Bi3CuAg8 [P3m1]; optB88-vdW; volume 21.4 Å³/atom